Relaxed structures from a DFT study of these cases:
- an O vacancy with added H near the interface of amorphous ZrO2 on amorphous Al2O3
- an O vacancy near the interface of amorphous ZrO2 on amorphous Al2O3

They can include metastable forms and reference structures, such as a clean host or a free molecule. Learned potentials proposed many of the starting structures, and made any amorphous part.

A periodic cell (Al52HO157Zr40, charge -1), relaxed in r2SCAN:
250
Lattice="11 0 0 0 11 0 0 0 23.5601" pbc="T T T"
Al 3.545 7.082 0.003
O 0.731 4.507 0.151
Zr 0.043 6.545 0.205
Zr 4.66 2.226 0.435
Zr 1.131 9.457 0.364
O 2.336 0.132 0.542
O 9.621 3.078 0.531
O 6.99 7.202 0.504
O 3.857 5.361 0.557
Zr 8.142 1.749 0.8
O 9.951 8.189 1.057
Zr 7.973 8.867 1.071
Zr 4.457 9.983 1.077
O 8.551 10.886 1.399
O 1.414 7.617 1.491
O 4.354 7.73 1.482
O 0.867 1.928 1.646
O 7.461 4.975 1.586
O 6.264 9.78 1.814
Zr 5.417 5.744 1.929
O 4.317 1.03 2.005
O 5.028 3.626 2.028
O 10.217 5.778 2.128
Zr 0.008 3.778 2.161
O 0.643 9.93 2.329
O 6.943 1.591 2.549
O 3.244 9.818 2.728
Zr 2.064 0.594 2.752
Zr 10.697 8.106 2.999
O 1.651 4.304 3.055
O 8.485 8.954 3.123
Zr 3 7.879 3.315
Zr 8.357 5.357 3.38
O 3.982 6.104 3.431
O 6.701 6.725 3.358
Zr 7.43 10.776 3.457
Zr 5.197 2.34 3.602
O 9.512 3.594 3.583
O 1.259 7.064 4.013
O 9.103 0.763 4.113
O 3.307 1.569 4.125
O 6.953 3.932 4.187
O 0.976 0.8 4.447
O 9.437 6.984 4.358
O 6.036 9.564 4.472
Zr 2.68 4.938 4.607
O 4.419 3.862 4.732
Zr 7.502 7.961 4.861
O 10.928 9.012 4.917
Zr 8.355 2.501 4.99
O 6.521 1.415 5.103
O 3.473 8.343 5.236
Zr 10.405 10.872 5.47
O 8.456 9.758 5.6
O 1.793 3.407 5.669
O 7.567 5.99 5.653
Zr 2.354 1.431 5.97
Zr 5.881 4.724 5.975
Zr 10.995 7.18 5.991
O 10.014 1.947 6.229
O 1.688 5.912 6.184
Zr 4.819 9.487 6.17
O 4.174 0.457 6.349
O 10.286 5.212 6.28
O 4.235 5.894 6.503
O 7.746 3.508 6.674
O 6.546 8.332 6.662
O 1.323 10.877 6.729
O 4.925 3.293 7.216
Zr 0.809 4.196 7.286
O 1.162 8.133 7.397
Zr 5.767 1.461 7.543
Zr 8.548 5.324 7.456
O 9.399 7.42 7.548
Zr 2.955 6.939 7.62
Zr 7.854 9.724 7.561
O 9.95 10.487 7.554
O 7.797 0.844 7.673
O 1.577 2.331 7.914
O 6.477 5.36 7.943
O 3.773 8.781 8.008
O 5.858 10.361 7.951
Zr 9.606 1.636 8.215
O 10.049 3.767 8.395
Zr 0.775 9.907 8.406
O 1.542 5.618 8.603
O 4.082 1.074 8.98
Zr 5.132 4.362 9.049
O 6.231 2.56 9.26
O 8.649 5.695 9.448
O 0.049 0.783 9.502
O 4.034 6.212 9.549
O 8.399 9.299 9.487
O 3.255 3.694 9.601
Zr 4.352 10.082 9.574
Zr 2.227 1.858 9.823
O 2.199 10.466 9.821
Zr 9.511 7.493 9.876
O 0.126 8.727 9.98
O 8.948 2.167 10.061
O 5.736 8.519 10.295
Zr 2.195 5.331 10.529
O 1.01 3.654 10.631
Zr 9.516 4.109 10.554
O 5.879 0.014 10.688
O 2.223 7.426 10.808
Zr 5.553 1.956 11.084
O 5.386 4.096 11.118
O 10.655 6.016 11.065
Zr 7.307 9.637 11.199
Zr 4.377 7.415 11.349
Zr 10.138 0.974 11.425
O 3.633 1.674 11.486
O 3.683 9.338 11.492
O 8.483 7.827 11.567
Zr 1.548 9.157 11.56
O 1.235 1.441 11.832
O 8.018 4.393 11.767
O 8.199 0.388 11.92
O 10.167 2.904 12.174
O 10.878 10.184 12.205
Al 6.42 4.836 12.275
O 3.261 5.755 12.312
O 6.126 6.584 12.267
Al 0.891 3.228 12.386
Al 10.692 6.203 12.839
O 6.393 2.11 12.925
Al 2.706 1.244 12.963
Al 7.582 7.312 13.085
O 0.728 4.822 13.228
O 7.076 9.093 13.167
O 0.583 7.621 13.396
O 2.067 10.429 13.404
Al 8.068 1.394 13.477
O 8.999 6.1 13.529
O 2.2 2.9 13.59
O 9.85 0.922 13.701
O 4.183 0.633 13.856
O 3.654 8.048 13.919
Al 0.254 10.782 13.948
O 6.621 4.575 14.02
Al 2.977 6.335 13.975
Al 8.355 4.573 14.296
Al 5.583 1.503 14.414
O 8.629 2.864 14.402
Al 3.582 9.949 14.416
O 7.033 0.484 14.677
O 4.516 5.819 14.706
Al 6.911 9.725 14.824
Al 1.552 4.014 14.932
O 6.885 7.254 14.862
O 0.821 1.149 15.091
Al 10.195 2.138 15.074
Al 5.053 7.538 15.113
Al 0.222 8.057 15.141
O 10.563 9.681 15.111
O 5.214 9.44 15.247
Al 5.481 4.561 15.366
O 2.043 5.704 15.358
O 10.827 3.814 15.507
O 5.246 2.795 15.582
O 10.014 6.987 15.938
H 1.642 8.093 15.855
O 8.191 9.162 15.898
O 8.399 5.152 16.022
O 3.028 10.648 15.973
Al 8.235 7.338 16.093
O 2.357 3.035 16.214
Al 2.117 1.18 16.298
O 9.501 1.2 16.368
Al 9.443 10.337 16.535
Al 10.233 5.173 16.604
O 4.523 7.395 16.761
O 5.876 4.856 17.102
Al 2.182 6.404 17.219
Al 4.257 10.236 17.279
O 5.206 0.685 17.353
Al 5.491 2.345 17.355
O 7.231 2.788 17.586
Al 7.645 4.604 17.575
O 0.597 5.63 17.611
Al 8.506 1.573 17.733
O 7.45 7.11 17.697
O 10.563 10.072 17.773
O 7.997 10.923 17.809
O 2.405 1.432 18.001
Al 2.514 3.295 17.99
O 3.147 5.082 18.05
Al 5.692 7.606 17.996
O 9.537 4.333 18.104
O 5.555 9.33 18.223
O 2.939 9.964 18.484
O 4.386 3.095 18.585
Al 4.839 4.948 18.613
Al 2.117 8.422 18.801
Al 6.932 10.172 18.914
O 1.106 3.536 19.127
O 9.157 1.987 19.301
Al 0.087 5.074 19.278
O 7.611 5.071 19.315
O 5.307 6.556 19.34
Al 10.738 10.368 19.421
Al 2.624 0.426 19.526
Al 8.051 6.893 19.489
O 9.77 6.734 19.715
O 7.683 8.772 19.709
Al 8.802 3.748 19.771
O 0.647 8.907 19.805
O 0.862 0.591 19.951
O 6.692 0.369 20.28
O 2.959 7.926 20.337
Al 0.968 2.31 20.411
O 5.31 4.395 20.424
O 1.08 6.137 20.363
O 2.725 2.011 20.476
Al 3.95 3.203 20.607
Al 0.02 7.534 20.638
O 9.439 10.714 20.584
Al 8.278 1.199 20.69
O 10.212 4.158 20.762
O 3.735 10.649 20.826
O 7.791 2.94 21.004
Al 5.747 6.026 21.128
Al 2.677 6.306 21.087
O 7.286 6.918 21.201
O 2.985 4.524 21.418
Al 7.232 8.655 21.411
Al 3.94 8.91 21.401
Al 5.286 0.268 21.466
O 5.039 2.196 21.623
O 5.654 9.342 21.697
Al 6.375 3.408 21.824
O 4.406 6.907 21.952
O 0.451 2.414 22.134
Al 9.512 10.572 22.329
O 0.099 8.073 22.357
O 8.461 0.974 22.485
O 6.411 5.012 22.543
Al 10.34 3.842 22.569
O 8.366 9.251 22.616
O 2.038 6.389 22.817
O 9.411 5.497 22.961
O 3.167 8.885 23.111
O 0.04 10.933 23.095
Al 2.515 4.538 23.179
O 5.139 0.323 23.257
Al 1.277 1.518 23.48
O 6.595 2.683 23.5
O 2.776 2.764 23.483
Al 7.726 5.696 23.491

A periodic cell (Al52HO157Zr40, charge +3), relaxed in r2SCAN:
250
Lattice="11 0 0 0 11 0 0 0 23.5601" pbc="T T T"
O 6.575 2.674 0.047
Al 3.262 7.122 0.124
O 0.709 4.481 0.178
Zr 0.034 6.513 0.285
Zr 4.605 2.247 0.447
O 7.106 7.318 0.377
Zr 1.112 9.459 0.401
O 9.616 3.089 0.536
O 2.337 0.119 0.606
O 3.722 5.392 0.558
Zr 8.165 1.77 0.898
O 8.883 10.883 0.985
O 10.091 8.261 1.123
Zr 8.044 8.937 1.093
Zr 4.511 9.973 1.079
O 1.691 7.534 1.291
O 4.405 7.766 1.427
O 7.419 5.045 1.538
O 0.861 1.909 1.67
O 6.385 9.941 1.785
Zr 5.338 5.775 1.894
O 4.364 1.055 2.004
O 4.992 3.654 2.01
O 10.19 5.797 2.127
Zr 0.025 3.752 2.19
O 0.788 9.82 2.412
O 7.019 1.535 2.618
O 3.369 9.849 2.748
Zr 2.119 0.583 2.781
O 1.641 4.326 3.067
Zr 10.63 8.124 3.107
O 8.495 9.024 3.138
O 6.67 6.733 3.335
Zr 2.988 7.931 3.324
Zr 8.307 5.348 3.35
O 3.954 6.145 3.406
Zr 5.218 2.365 3.586
O 9.486 3.592 3.563
Zr 7.338 10.749 3.68
O 1.228 7.104 3.95
O 9.1 0.754 4.119
O 3.374 1.523 4.157
O 6.931 3.896 4.167
O 0.998 0.8 4.448
O 9.381 6.976 4.377
O 5.955 9.482 4.49
Zr 2.683 4.967 4.621
O 4.406 3.871 4.693
Zr 7.449 7.912 4.883
Zr 8.368 2.499 4.982
O 10.856 8.998 4.999
O 6.52 1.352 5.123
O 3.412 8.356 5.255
Zr 10.419 10.9 5.473
O 7.535 5.95 5.638
O 8.361 9.792 5.575
O 1.818 3.39 5.65
Zr 2.382 1.421 5.986
Zr 5.839 4.727 5.951
Zr 10.938 7.15 6.043
O 10.031 1.971 6.244
O 1.626 5.91 6.164
Zr 4.767 9.445 6.235
O 10.227 5.178 6.278
O 4.164 0.425 6.437
O 4.174 5.878 6.453
O 7.71 3.459 6.676
O 6.531 8.308 6.689
O 1.335 10.864 6.72
O 4.899 3.26 7.182
Zr 0.771 4.14 7.227
O 1.127 8.095 7.429
Zr 5.798 1.454 7.525
Zr 8.507 5.246 7.479
O 9.95 10.477 7.52
Zr 2.907 6.912 7.649
O 9.363 7.362 7.578
Zr 7.844 9.717 7.555
O 7.806 0.826 7.659
O 1.598 2.313 7.929
O 6.453 5.354 7.907
O 3.778 8.748 8.029
O 5.868 10.36 8.001
Zr 9.585 1.62 8.232
O 10.042 3.739 8.418
Zr 0.779 9.908 8.389
O 1.559 5.49 8.56
Zr 5.141 4.31 8.995
O 4.137 1.105 9.121
O 6.249 2.523 9.234
O 0.011 0.737 9.514
O 8.611 5.598 9.501
O 4.118 6.124 9.46
O 8.479 9.344 9.468
Zr 4.357 10.09 9.582
O 3.273 3.655 9.698
Zr 2.21 1.815 9.834
Zr 9.527 7.437 9.816
O 2.22 10.491 9.764
O 0.126 8.702 9.967
O 8.944 2.168 10.092
O 5.802 8.546 10.239
O 2.317 7.395 10.417
Zr 2.198 5.28 10.488
Zr 9.588 4.083 10.567
O 0.932 3.63 10.662
O 5.862 0.007 10.823
Zr 5.435 1.965 11.05
O 5.548 4.118 11.044
O 10.694 6.016 11.05
Zr 7.348 9.647 11.115
Zr 4.448 7.337 11.163
Zr 10.166 0.907 11.442
O 8.472 7.757 11.444
Zr 1.542 8.952 11.481
O 3.656 9.235 11.455
O 3.55 1.778 11.584
O 1.22 1.384 11.798
O 8.263 0.443 12.039
O 8.184 4.526 12.104
O 10.1 2.829 12.185
O 3.282 5.83 12.242
O 6.157 6.629 12.233
Al 6.459 4.883 12.258
O 10.797 10 12.255
Al 0.816 3.115 12.409
Al 10.847 6.268 12.819
Al 2.66 1.211 13.008
O 6.186 2.139 12.958
Al 7.677 7.322 13.011
O 1.163 7.483 13.001
O 7.314 9.097 13.067
O 0.711 4.745 13.199
Al 7.833 1.589 13.331
O 2.039 10.434 13.418
O 9.2 6.317 13.664
O 10.363 1.019 13.845
O 1.922 2.674 13.819
Al 2.749 6.608 13.79
O 4.12 0.612 13.902
O 3.741 8.131 13.866
Al 0.298 10.55 13.864
O 6.588 4.703 14.018
Al 8.369 4.638 14.057
Al 3.63 9.901 14.198
O 8.563 2.882 14.33
O 7.151 0.58 14.63
Al 5.497 1.418 14.639
Al 7.147 9.838 14.608
Al 1.442 4.103 14.826
O 4.321 5.953 14.832
O 6.917 7.276 14.79
Al 5.106 7.583 14.991
O 5.465 9.536 14.971
Al 10.012 2.22 15.081
O 1.814 5.904 15.169
Al 5.398 4.693 15.292
O 5.122 2.967 15.491
O 10.799 3.777 15.534
O 10.876 9.976 15.546
O 8.367 9.237 15.735
O 0.753 0.145 15.882
O 8.428 5.121 15.949
O 3.223 10.007 15.931
Al 8.196 7.386 16.032
O 2.376 3.819 16.402
O 5.273 0.739 16.549
O 9.518 1.253 16.465
O 9.87 7.052 16.546
Al 10.173 5.155 16.622
Al 4.862 9.966 16.646
O 4.723 7.954 16.679
Al 9.324 10.425 16.663
Al 2.253 5.567 16.864
Al 2.115 10.799 16.938
O 5.851 5.032 17.037
Al 5.391 2.381 17.161
Al 7.561 4.611 17.441
O 7.123 2.824 17.497
O 0.637 5.621 17.584
O 7.423 7.364 17.64
Al 8.415 1.667 17.749
H 1.151 7.849 17.738
O 2.596 1.225 17.803
O 7.961 10.98 17.837
Al 2.541 2.953 17.903
Al 5.745 7.866 18.042
Al 10.459 7.867 17.972
O 10.194 9.655 18.026
O 9.652 4.298 18.125
O 3.284 5.736 18.231
O 5.567 9.631 18.265
O 4.303 3.178 18.392
O 2.401 9.916 18.431
Al 4.89 5.159 18.589
O 1.24 3.415 19.046
Al 1.917 8.408 19.076
Al 6.989 10.255 19.074
Al 0.234 4.876 19.189
O 7.655 5.132 19.152
O 9.063 2.055 19.302
O 5.572 6.756 19.355
Al 7.835 6.947 19.433
O 9.683 7.102 19.436
Al 2.638 0.363 19.544
Al 10.616 10.388 19.644
Al 8.821 3.845 19.742
O 0.831 0.627 19.801
O 7.595 8.802 19.805
O 0.494 8.892 20.011
O 1.024 6.238 20.159
O 3.019 7.873 20.247
O 6.66 0.502 20.301
O 5.194 4.548 20.282
O 2.8 1.963 20.365
Al 1.03 2.293 20.439
Al 3.967 3.257 20.571
O 10.298 4.231 20.69
O 3.767 10.546 20.691
O 9.375 10.85 20.737
Al 8.252 1.325 20.754
Al 10.857 7.442 20.779
O 7.831 3.125 21.035
Al 2.652 6.249 21.019
Al 5.716 6.053 21.179
O 7.348 6.851 21.232
O 2.876 4.467 21.343
Al 3.982 8.797 21.443
Al 5.255 0.256 21.457
Al 7.236 8.591 21.543
O 5.064 2.297 21.602
O 5.662 9.344 21.735
O 4.335 6.915 21.941
Al 6.446 3.374 21.989
O 0.446 2.423 22.105
O 10.983 7.976 22.415
O 8.346 1.152 22.5
Al 10.33 3.849 22.577
O 6.326 5.02 22.568
O 8.408 9.265 22.609
Al 9.392 10.74 22.622
O 1.933 6.326 22.667
O 9.41 5.48 22.903
O 0.12 10.959 23.009
Al 2.457 4.522 23.144
O 3.099 8.902 23.055
O 5.016 0.35 23.204
O 2.732 2.744 23.432
Al 7.72 5.747 23.44
Al 1.252 1.487 23.504

A periodic cell (Al52HO157Zr40, charge +1), relaxed in r2SCAN:
250
Lattice="11 0 0 0 11 0 0 0 23.5601" pbc="T T T"
O 0.758 4.461 0.148
Al 3.332 7.083 0.066
Zr 0.082 6.505 0.224
Zr 4.65 2.218 0.418
O 7.156 7.261 0.426
Zr 1.158 9.432 0.376
O 9.655 3.073 0.508
O 3.783 5.349 0.525
O 2.375 0.098 0.591
Zr 8.162 1.78 0.81
O 8.872 10.89 0.947
Zr 4.538 9.955 1.048
O 10.135 8.244 1.081
Zr 8.073 8.919 1.063
O 1.735 7.502 1.252
O 4.441 7.728 1.406
O 7.452 4.979 1.532
O 0.903 1.9 1.658
O 6.407 9.898 1.765
Zr 5.366 5.752 1.892
O 4.383 1.037 1.99
O 5.034 3.627 1.999
O 10.238 5.795 2.104
Zr 0.057 3.753 2.178
O 0.82 9.778 2.4
O 7.025 1.521 2.53
O 3.396 9.826 2.714
Zr 2.137 0.56 2.775
O 1.652 4.304 3.104
Zr 10.641 8.091 3.092
O 8.531 9.013 3.116
Zr 8.324 5.325 3.339
O 6.699 6.701 3.337
Zr 2.994 7.9 3.272
O 3.963 6.109 3.389
Zr 5.231 2.346 3.579
O 9.52 3.582 3.561
Zr 7.366 10.754 3.637
O 1.242 7.088 3.921
O 9.12 0.746 4.123
O 3.357 1.54 4.135
O 6.963 3.9 4.184
O 9.377 6.949 4.376
O 1.015 0.748 4.464
O 5.991 9.478 4.469
O 4.436 3.849 4.722
Zr 2.707 4.959 4.655
Zr 7.455 7.91 4.887
O 6.56 1.337 5.033
Zr 8.379 2.497 4.993
O 10.856 8.976 5
O 3.427 8.357 5.191
Zr 10.413 10.875 5.503
O 8.377 9.778 5.592
O 1.838 3.381 5.683
O 7.494 5.974 5.714
Zr 2.375 1.4 6
Zr 5.84 4.701 6.021
Zr 10.915 7.147 6.076
O 1.616 5.915 6.172
Zr 4.761 9.43 6.208
O 10.018 1.954 6.273
O 10.207 5.178 6.297
O 4.177 0.408 6.351
O 4.164 5.871 6.465
O 7.718 3.464 6.688
O 6.522 8.315 6.684
O 1.304 10.871 6.774
O 4.879 3.235 7.256
Zr 0.753 4.132 7.25
Zr 8.494 5.258 7.53
O 1.107 8.095 7.457
Zr 5.707 1.407 7.647
O 9.358 7.352 7.613
Zr 7.81 9.731 7.58
O 9.912 10.482 7.559
O 7.754 0.842 7.719
Zr 2.886 6.899 7.689
O 1.55 2.324 7.965
O 6.429 5.273 7.999
O 3.748 8.738 8.001
O 5.82 10.328 8.002
Zr 9.55 1.649 8.269
O 10.007 3.768 8.435
Zr 0.723 9.892 8.447
O 1.545 5.479 8.569
O 3.958 1.014 8.953
Zr 5.107 4.234 9.11
O 6.123 2.42 9.379
O 4.097 6.079 9.508
O 8.381 9.336 9.496
O 10.964 0.763 9.56
O 8.572 5.618 9.559
Zr 4.28 10.059 9.6
O 3.212 3.641 9.798
O 2.144 10.462 9.837
Zr 2.198 1.793 9.869
Zr 9.442 7.48 9.904
O 0.048 8.72 10.017
O 8.923 2.238 10.13
O 5.753 8.531 10.236
O 2.294 7.433 10.371
Zr 2.16 5.347 10.521
Zr 9.579 4.127 10.642
O 0.817 3.756 10.672
O 5.761 0.001 10.762
O 10.591 6.116 11.118
O 5.538 4.068 11.173
Zr 4.428 7.341 11.194
Zr 7.266 9.688 11.184
Zr 5.508 1.921 11.329
Zr 10.089 0.948 11.487
O 3.64 9.208 11.477
O 3.582 1.623 11.582
O 8.425 7.866 11.571
Zr 1.509 9.015 11.56
O 1.184 1.5 11.883
O 8.126 0.462 11.966
O 8.204 4.54 12.182
O 10.114 2.832 12.292
Al 6.48 4.901 12.327
O 3.212 5.893 12.274
O 6.136 6.626 12.261
O 10.813 10.116 12.264
Al 0.83 3.261 12.407
Al 10.731 6.367 12.89
O 1.102 7.529 13.026
Al 2.593 1.324 13.118
O 6.313 2.071 13.149
Al 7.561 7.401 13.107
O 7.048 9.16 13.147
O 0.561 4.852 13.257
O 2.04 10.405 13.302
Al 8.006 1.402 13.592
O 2.229 3.104 13.56
O 9.081 6.406 13.756
Al 2.678 6.667 13.821
O 9.778 0.793 13.856
O 3.683 8.155 13.932
Al 0.261 10.717 13.935
O 4.08 0.665 13.971
Al 8.372 4.591 14.139
O 6.59 4.719 14.082
Al 3.555 9.938 14.244
O 8.647 2.87 14.493
O 7.072 0.483 14.828
O 1.02 1.289 14.825
Al 5.48 1.374 14.762
Al 1.488 4.193 14.819
Al 6.975 9.725 14.816
O 4.292 5.949 14.872
O 6.799 7.383 14.895
Al 10.248 2.146 15.06
O 1.798 5.979 15.234
Al 4.951 7.622 15.155
Al 5.362 4.681 15.321
O 5.262 9.538 15.251
O 5.159 2.954 15.562
O 10.866 3.827 15.558
O 8.428 9.197 15.705
O 0.132 10.124 15.65
O 2.898 10.166 15.863
O 8.413 5.144 15.99
Al 8.233 7.366 16.018
Al 1.547 0.225 16.196
O 2.397 3.888 16.427
O 9.782 1.239 16.528
O 9.908 7.018 16.515
Al 10.191 5.149 16.629
Al 9.529 10.355 16.559
O 5.058 0.769 16.744
Al 2.263 5.616 16.938
O 4.436 7.813 16.854
Al 4.37 10.06 16.938
O 5.816 4.981 17.088
Al 5.408 2.394 17.242
O 7.183 2.798 17.542
Al 7.547 4.61 17.456
O 2.122 1.184 17.582
O 7.405 7.31 17.615
H 1.414 7.939 17.561
Al 8.552 1.652 17.696
O 0.622 5.739 17.667
O 8.076 10.977 17.755
Al 2.432 2.872 17.852
Al 10.682 7.752 17.899
Al 5.726 7.838 18.01
O 10.234 9.524 17.992
O 9.694 4.281 18.132
O 5.645 9.581 18.182
O 3.018 9.926 18.341
O 4.225 3.11 18.427
O 3.226 5.659 18.387
Al 4.878 5.174 18.626
Al 2.223 8.506 18.878
Al 7.054 10.24 18.936
O 1.177 3.384 19.042
Al 0.206 4.856 19.233
O 7.708 5.154 19.151
O 9.175 2.009 19.287
Al 2.665 0.291 19.421
O 5.542 6.741 19.355
Al 7.956 6.976 19.386
O 9.798 7.106 19.41
Al 10.65 10.274 19.568
Al 8.82 3.798 19.713
O 7.681 8.815 19.725
O 0.884 0.481 19.795
O 0.711 8.841 19.819
O 6.705 0.431 20.241
O 2.798 1.907 20.181
O 1.036 6.115 20.241
O 3.051 7.833 20.22
O 5.28 4.484 20.281
Al 1.023 2.177 20.368
Al 3.972 3.193 20.434
Al 8.286 1.267 20.679
O 10.242 4.2 20.716
Al 0.025 7.472 20.703
O 3.741 10.545 20.743
O 9.444 10.768 20.702
O 7.746 3.034 20.889
Al 2.699 6.19 20.944
Al 5.785 6.072 21.137
O 7.399 6.893 21.176
O 2.95 4.411 21.302
Al 5.273 0.238 21.409
Al 7.285 8.635 21.443
Al 4.003 8.786 21.409
O 5.032 2.226 21.511
O 5.693 9.325 21.68
Al 6.378 3.392 21.828
O 4.388 6.895 21.924
O 0.506 2.389 22.057
O 8.451 1.166 22.426
O 0.087 8.014 22.351
Al 10.38 3.824 22.549
O 6.408 5.02 22.502
O 2.001 6.288 22.63
O 8.419 9.259 22.587
Al 9.439 10.719 22.582
O 9.455 5.473 22.915
O 3.151 8.877 23.045
O 0.153 10.945 23.019
Al 2.511 4.49 23.093
O 5.092 0.329 23.186
O 2.774 2.713 23.412
Al 7.762 5.704 23.445
Al 1.291 1.467 23.484
O 6.581 2.675 23.473
